a single Cl adatom on bare ZrN(100) by transition-state theory on r2SCAN+rVV10 (remark: this method missed its lab check on barriers; the program warned about an electronic state) => site-to-site jump frequency per path along the easiest direction at 25 °C 9.2e+08 s⁻¹, site-to-site jump frequency per path along the easiest direction at 100 °C 4e+09 s⁻¹, site-to-site jump frequency per path along the easiest direction at 250 °C 2.2e+10 s⁻¹, site-to-site jump frequency per path along the easiest direction at 400 °C 5.5e+10 s⁻¹
monoclinic Ga2O3, Ca-for-Ga substitution paired with a Cl-for-O substitution, charge +2, spin 1, on the Ga site with 4 O at a mean 1.84 Å and the O site with 3 Ga at a mean 1.91 Å, about C1 symmetry, nucleus: Ca with 6 O at 2.11 to 2.58 Å and 1 Cl at 2.60 Å, part of the defect, 2.18 Å from the atom with the most spin by r2SCAN on HSE06 geometries => C_Q(⁴³Ca) -3.70 MHz, local spin population from Voronoi analysis 0.011 electrons